DFT results

Crystal & Functional & Remark & d$_{min}$(Ge-Ge) [Å] \\
\hline
Σ11 (332)[1-10] symmetric tilt grain boundary in diamond-cubic Ge & r²SCAN & may depend on the cell's size & 2.38 \\